DFT results

Compound	Space group	System	Theory	Remark	Result
Co2Pd2Ni5	C2/m	-	PBEsol+SOC	-	density of states within about 0.2 eV of the Fermi level 1.152 states/eV per atom; largest spin moment on one atom 1.814 μB; largest orbital moment on one atom, in size 0.080 μB
NiF3	-	(11-20) thin film, around 10 Å in thickness	r²SCAN	-	ionization energy 8.8 eV
MgAl2O4	I4_1/amd	Pt substitutional on Al (Pt_Al), sublattice concentration 1/8	r²SCAN	-	substitution energy 8.4 eV
MgPtCu4	F-43m	In substitutional on Mg (In_Mg), sublattice concentration 1/4	PBEsol	-	density of states within about 0.4 eV of the Fermi level 0.370 states/eV per atom
Ta5WMo6	Immm	neutral O interstitial (O_i), calculated in a cell of 24 atoms	AM05+U	-	density of states within about 0.4 eV of the Fermi level 0.565 states/eV per atom
Mo3Al8	C2/m	(100) surface, 13.5 Å film	r²SCAN	-	mean distance to the nearest neighbour 2.616 Å; distance between the film's outermost nuclei 12.97 Å; shortest distance between two atoms 2.540 Å
RbNa4I5	C2/m	(010)-oriented surface, 6.9-Å-thick slab	HSE06	-	surface energy 0.2 J/m2
Sr2PdNi3Ge4	C222	As substituting for Ge (site 1 of 3), 1 in 12	PBEsol	-	lattice constant a 5.963 Å; lattice constant b 5.973 Å; lattice constant c 9.771 Å; mean distance from the doped site to its 4 nearest neighbours 2.402 Å; change in volume per atom 0.049 %
LaCoAs2	C2/m	Fe substituting for Co, 1 in 8	r²SCAN	-	mean distance from the doped site to its 4 nearest neighbours 2.450 Å
TiTe	Pnma	(010)-oriented surface, 11.0-Å-thick slab	PBEsol	-	surface energy 1.1 J/m2
WMn2Al	Fm-3m	-	LDA	doubtful: it includes the strain energy of another functional's geometry	energy of formation -0.2 eV/atom
Zr4GaPN2	P-6m2	neutral native P interstitial (P_i), 32 atoms per supercell, pure elements as reference	r2SCAN+SOC	-	defect formation energy -0.5 eV
Zr2ZnSi	Amm2	(010) surface, 3.8 Å film	PBEsol	-	work function 3.8 eV
PbSn2SSe2	I4/mmm	(110)-oriented surface, 14.8-Å-thick slab	sX-LDA	-	electron affinity 3.9 eV
PtSe	P4_2/m	-	GW (G0W0@r2SCAN)	-	computed band gap 0.7 eV
MoIr3Al2	P4/mmm	-	PBEsol	-	density of states within about 0.2 eV of the Fermi level 0.309 states/eV per atom